First-principles data

crystal & symmetry & case & theory & result \\
\hline
In$_8$AlGaAs$_{10}$ (indium aluminum gallium arsenide) & Cm & - & PET-OMAD-S (machine-learned potential) & formation energy -0.2 eV/atom \\
cubic K$_2$SnI$_6$ & - & - & r2SCAN & electron effective mass 0.22 mₑ \\
BaPbSn$_2$O$_6$ (barium lead tin oxide) & Pmm2 & - & SevenNet-l3i5 (machine-learned potential) & bulk modulus K 125 GPa \\
GaAl3P4 & Pmm2 & +1.5% biaxial strain in the (100) plane, other dimensions held & DD-RSH-CAM & calculated minimum direct energy gap 2.334 eV \\